According to r²SCAN on r²SCAN+rVV10 geometries, a surface Zn atom (bonded to 3 O, and to F of the adsorbate; 1.0 Å below the adsorbate-free surface's top heavy atom; Zn-O 1.92 to 1.97 Å, Zn-adsorbate F 1.97 Å) beside the adsorbed product of the step WF5* → WF4* + F* (earlier: WF6 dissociates at its bond to F) on bare w-ZnO(101̄0) (adsorption density 0.75 nm⁻²) (remark: the product may have lower forms) has a Zn Bader charge (ground state) of 1.34 e and a Bader atomic charge q(Zn) in the core-hole final state, hole charge counted of 1.93 e.